Simulation summary

With HISS, we obtain for V_O–2H complex near the interface of a-HfO2 on a-SiO2 (in the amorphous SiO2, 1.5 Å away from interface 1) (remark: one site in one model; not checked against measurements) a total detachment energy of 2 H to free atoms at unchanged charge state +2 of 5.24 eV, a total detachment energy of 2 H to free atoms at unchanged charge state +1 of 4.82 eV and a binding energy against dissociation into 2 free H atoms (positive = bound), at E_F = E_V + E_g/2 of amorphous HfO2 of 5.24 eV.
With DFT-r2SCAN, we obtain for a missing oxygen atom with 2 added hydrogen atoms near the GaN(0001)/Al2SiO5 interface (interface 1, GaN (0001) (Ga face)/amorphous Al2SiO5, d = 0.8 Å into the Al2SiO5) (remark: one site in one model; a lower structure may be missing; not checked against measurements) a total detachment energy of 2 H to free atoms at unchanged charge state +2 of 6.11 eV and an energy gained on binding 2 isolated hydrogen atoms, Fermi level at mid-gap of GaN of 6.11 eV.
With DFT-HSE06, we obtain for an O vacancy with added 2 H near the interface of Al2O3 on Ge(001) (0.4 Å into the amorphous Al2O3 from interface 1, the upper (001) face of Ge against Al2O3) (remark: one site in one model; includes a wider rearrangement of the stack; its rebonding leaves an atom further out short of a bond; not checked against measurements) an E_b relative to 2 isolated H atoms (E_b > 0 if bound), E_F at the valence band maximum of Ge of 5.78 eV.
Calculations on V_O–2H complex near the interface of a-La2O3 on a-SiO2 (in the amorphous La2O3, 1.8 Å away from interface 1) with DFT-HSE06 (remark: one site in one model; the defect moves or rebonds away from this site; a lower structure may be missing; includes a wider rearrangement of the stack; not checked against measurements) yield a total detachment energy of 2 H to free atoms at unchanged charge state +2 of 4.87 eV.
With HISS, we obtain for an O vacancy decorated with 2 H atoms in the interfacial region of orthorhombic Hf0.5Zr0.5O2(100) on amorphous SiO2 (5.9 Å beyond interface 1, inside orthorhombic Hf0.5Zr0.5O2) (remark: one site in one model; the passivant doesn't stay bonded at the defect; not checked against measurements) a binding energy (positive if bound) relative to 2 free H atoms (Fermi level at the VBM of orthorhombic Hf0.5Zr0.5O2) of 11.03 eV.
With DFT-r2SCAN, we obtain for a Si vacancy with added 2 H near the interface of Si3N4 on Si(001) (1.2 Å into the Si from interface 1) (remark: one site in one model; includes a wider rearrangement of the stack; the carrier is trapped on other atoms nearby; not checked against measurements) a total detachment energy of 2 H to free atoms at unchanged charge state -1 of 4.98 eV, a total detachment energy of 2 H to free atoms at unchanged charge state -2 of 4.55 eV, an E_b relative to 2 isolated H atoms (E_b > 0 if bound), E_F at midgap of Si of 6.35 eV and a binding energy vs. 2 free H atoms (bound if > 0), Fermi energy at the conduction-band minimum of Si of 5.97 eV.
Calculations on a normal C–C bond plus 2 extra H atoms near the interface of SiO2 with the polar faces of 4H-SiC (model 4) (1.1 Å inside 4H-SiC from interface 1, SiO2/4H-SiC on the (0001) Si face) with DFT-r2SCAN (remark: one site in one model; the passivant doesn't stay bonded at the defect; its depth differs with its charge; not checked against measurements) yield a binding energy (positive if bound) relative to 2 free H atoms (Fermi level at the VBM of 4H-SiC) of 4.82 eV.
With DFT-HSE06, we obtain for an O vacancy with added 2 H near the interface of SiO2 on Si0.75Ge0.25(110) strained to Si (in the amorphous SiO2, 0.3 Å away from interface 1) (remark: one site in one model; not checked against measurements) a total detachment energy of 2 H to free atoms at unchanged charge state 0 of 5.06 eV, a binding energy of 2 H atoms with respect to free atoms, positive for bound, Fermi level at the Si0.75Ge0.25 valence-band edge of 5.06 eV, an energy gained on binding 2 isolated hydrogen atoms, Fermi level at mid-gap of Si0.75Ge0.25 of 5.06 eV and a binding energy of 2 H atoms with respect to free atoms, positive for bound, Fermi level at the Si0.75Ge0.25 conduction-band edge of 5.06 eV.
Calculations on an O vacancy with added 2 H near the interface of HfO2/SiO2 on Si0.75Ge0.25(001) strained to Si (2.8 Å into the amorphous SiO2 from interface 1, the upper (001) face of Si0.75Ge0.25 against SiO2) with DFT-r2SCAN (remark: one site in one model; not checked against measurements) yield a total detachment energy of 2 H to free atoms at unchanged charge state 0 of 7.01 eV, a binding energy of 2 H atoms with respect to free atoms, positive for bound, Fermi level at the Si0.75Ge0.25 valence-band edge of 7.01 eV, an energy gained on binding 2 isolated hydrogen atoms, Fermi level at mid-gap of Si0.75Ge0.25 of 7.01 eV and a binding energy of 2 H atoms with respect to free atoms, positive for bound, Fermi level at the Si0.75Ge0.25 conduction-band edge of 7.01 eV.
Calculations on an O vacancy with added 2 H near the interface of Hf0.5Zr0.5O2/SiO2 on Si(001) (0.1 Å into the amorphous SiO2 from interface 2, the first interface of SiO2 with Hf0.5Zr0.5O2) with HISS (remark: one site in one model; not checked against measurements) yield a total detachment energy of 2 H to free atoms at unchanged charge state +2 of 4.89 eV, a total detachment energy of 2 H to free atoms at unchanged charge state 0 of 6.22 eV, an E_b relative to 2 isolated H atoms (E_b > 0 if bound), E_F at the valence band maximum of Si of 4.89 eV, an E_b relative to 2 isolated H atoms (E_b > 0 if bound), E_F at midgap of Si of 5.25 eV and a binding energy vs. 2 free H atoms (bound if > 0), Fermi energy at the conduction-band minimum of Si of 6.22 eV.
Calculations on an O vacancy with added 2 H near the interface of amorphous SiO2 on β-Ga2O3(-201) (1.0 Å into the β-Ga2O3 from interface 1) with HISS (remark: one site in one model; the passivant doesn't stay bonded at the defect; a nearby site is lower; a lower state of another sort isn't counted; includes a wider rearrangement of the stack; its depth differs with its charge; not checked against measurements) yield a binding energy (positive if bound) relative to 2 free H atoms (Fermi level at the VBM of β-Ga2O3) of 12.42 eV.
With DFT-HSE06, we obtain for a complex of one nitrogen vacancy and 2 hydrogen atoms near the interface of Si3N4 on the polar surfaces of GaN (distance from interface 2 6.0 Å, within GaN, (000-1) N-face in contact with Si3N4) (remark: one site in one model; its depth differs with its charge; not checked against measurements) a total detachment energy of 2 H to free atoms at unchanged charge state +3 of 7.06 eV, a total detachment energy of 2 H to free atoms at unchanged charge state +2 of 5.08 eV, a binding energy of 2 H atoms with respect to free atoms, positive for bound, Fermi level at the GaN valence-band edge of 7.06 eV and an energy gained on binding 2 isolated hydrogen atoms, Fermi level at mid-gap of GaN of 4.49 eV.
With DFT-HSE06, we obtain for a Si vacancy with added 2 H near the interface of HfO2/SiO2 on Si(001) (3.0 Å inside the Si from interface 1, where its top (001) surface meets SiO2) (remark: one site in one model; not checked against measurements) a total detachment energy of 2 H to free atoms at unchanged charge state -2 of 5.54 eV and a binding energy vs. 2 free H atoms (bound if > 0), Fermi energy at the conduction-band minimum of Si of 5.85 eV.